DFT results

Our DFT code (r2SCAN, Freysoldt) gives the Sn center in Al₃₆Ga₁₂N₄₈ at +1% lattice strain a depth of the (+1/−1) charge-state transition level of 0.188 eV and a correlation energy U of the defect center of -0.0620 eV.
VASP (HSE06 single points, Freysoldt) gives O3c vacancy with one Ti neighbor in HfO₂ under Δμ(O) = −3 eV a trap depth of the first electron of 2.26 eV, a correlation energy U of the defect center of 0.222 eV and a binding energy (BE) of 0.456 eV.
r2SCAN+rVV10 gives PbZr₃Si₄O₁₆ (space group No. 21) a formation energy per atom of -3.10 eV/atom.
DFT-PBEsol predicts that H-terminated diamond (111) (remark: counted from the hydrogen-terminated face) has a surface stress change of 0.000 N/m.
DFT-r2SCAN gives RbBaPt₄ (space group No. 216) an average volume per atom of 20.8 Å³/atom.
HSE06 multiphonon capture (equal parabolas, linear coupling) plus radiative capture predicts that the Cd impurity in Al₁₈Ga₁₂In₆N₃₆ has a log₁₀ of the hole capture coefficient Cp of -7.00 cm³/s.
HSE06, with the vacuum from r2SCAN+rVV10 predicts that a (001)-oriented TiCl₂F₂ surface (space group No. 139) has an E_vac − E_VBM (HSE06) of 8.95 eV and an E_vac − EC (HSE06) of 6.35 eV.
DFT-PBEsol gives Be₃Al₂Si₆O₁₈ beryl a formation energy per atom of -2.90 eV/atom. In the lab, it shows a formation enthalpy of -9007 kJ/mol (beryl, 298 K).
Our DFT code (PBEsol) gives Si: the Si(001) surface with 1 C, 2 F and 1 H added, and 1 Si removed, structure 63ebfa a ΔE vs. initial structure of -7.12 eV.
DFT-r2SCAN predicts that K2PbO2 (space group P-1) has a volumetric mass density of 4.68 g/cm^3, a ΔE vs. competing phases of -9 meV per atom and a cohesion energy of 3.44 eV/atom.
DFT-PBE predicts that a (101̄1)-oriented BaPd₂ surface (space group No. 191) has a surface energy per unit area of 0.71 J/m2.
DFT-r2SCAN gives Zr2AsP3 (space group P4/nmm) a calculated bandgap of 0.00 eV.
DFT-r2SCAN gives Sc₃PdO (space group No. 221) a calculated bandgap of 0.00 eV.
a fit to the RPA's screening (on r2SCAN's bands) gives Li₄TeI₂ (space group No. 166) an inverse range of the dielectric screening of 1.10 Å⁻¹.
VASP (PBE, half hole) predicts that the H₂N/Cl-terminated Si dimer (H₂N–Si–Si–Cl) has a left-atom Si 2p BE shift of 0.59 eV and a shift in 2p binding energy of the Si atom on the right of 0.83 eV.
DFT-r2SCAN gives Nd2Os2SnC (space group Immm) an average volume per atom of 21.6 Å³/atom.